First-principles data

ordered ZnGeAs₀.₅P₁.₅ (space group C2, #5) | r²SCAN | 46 component of the elastic stiffness tensor in Voigt notation 0.1 GPa
N₁₂OP₆Zn₄ (space group I4̄3m, #217), conduction electrons | HSE06 + spin-orbit coupling | Seebeck coefficient at 600 K and a carrier concentration of 1e+18 cm⁻³ -660 uV/K | Seebeck coefficient at 600 K and a carrier concentration of 1e+19 cm⁻³ -462 uV/K | Seebeck coefficient at 600 K and a carrier concentration of 1e+20 cm⁻³ -267 uV/K | Seebeck coefficient at 600 K and a carrier concentration of 1e+21 cm⁻³ -87 uV/K